Formula  Space group  System  Method  Remark  Calculated direct band gap [eV]
BaCaW₂O₈  I4̄  at 10 GPa  LDA  -  4.125
Si2GeN4  P21/m  +2% uniaxial strain along [100]  GFN1-xTB (tight binding)  -  3.660
Ga₄PAsSb₂  Cm  -  GW (G0W0 from PBE)  doubtful: the step to a band edge, which was taken from another method's bands, may not hold here  0.939
ordered Al₂S₁.₅Se₁.₅  P2/m  -  HSE06@PBE  -  1.356